Simulation summary

An O atom (bonded to 3 Ga at 1.84 to 1.89 Å) in a-InGaZnO₄ obtained at a quenching rate of 270 K ps⁻¹ (defect-free, quenched sample 5) was studied in LAK on r²SCAN geometries (remark: such values missed their lab check; a learned potential made the glass), where its quadrupole coupling C_Q of ¹⁷O equals 4.47 MHz.